First-principles data

## rhombohedral SnGe₆Se₃Te₄ [#160]
optB88-vdW results
remark: doubtful: it includes the strain energy of another functional's geometry
formation energy from the elements: -0.22 eV per atom

## BaCaHgP2 [P1], P1 order with 57% unlike pairs
DFT (LDA) results
remark: doubtful: it includes the strain energy of another functional's geometry
formation energy from the elements: -0.99 eV per atom

## rhombohedral Ni₂ZnSn₄ [#166]
LAK results
remark: doubtful: it includes the strain energy of another functional's geometry
formation energy from the elements: 0.02 eV per atom

## tetragonal CaLiSb₂ [#139]
DFT-PBEsol results
formation energy from the elements: -0.63 eV per atom